When Hf3Ge3N8 (space group R3) is calculated with PBEsol, the volume per atom is 13.2 Å3/atom.
We ran PBEsol on CdZnSe2 (space group #115) ((001) in-plane biaxial strain of +2%) and found that its volume per atom is 25.4 Å3/atom.
When Hg2O (space group #224) (pressure: 2 GPa) is calculated with r2SCAN, the volume per atom is 22.5 Å3/atom.
We ran PBEsol on MgZnTe2 (space group P3m1) (+1.2% biaxial strain in the (0001) plane) and found that its volume per atom is 31.0 Å3/atom.
We ran optB88-vdW on Hg5Se4Te (space group #119) (+1% uniaxial strain parallel to [100]) and found that its volume per atom is 32.5 Å3/atom.
We ran PET-OMat-S (machine-learned potential) on HfCoNiSi2 (space group #119) (-0.5% uniaxial strain parallel to [110]) and found that its volume per atom is 13.4 Å3/atom.
We ran PBEsol on Mn2SSe (space group P3m1) and found that its volume per atom is 23.0 Å3/atom.
We ran PET-OMAD-S (machine-learned potential) on TaGe (space group #216) and found that its volume per atom is 24.1 Å3/atom.